When amorphous Si-H-C-N (29 at.% H, 21 at.% C and 12 at.% N, balance Si, density 2.510 g/cm³) is calculated with r2SCAN with HSE06's shift (remark: a learned potential made the glass; this method failed a lab check: refractive index), the refractive index (633 nm) is 2.394.